LiCo3FeS5 (P1) was studied in r2SCANh, where its cell volume per atom equals 19.1 Å^3/atom.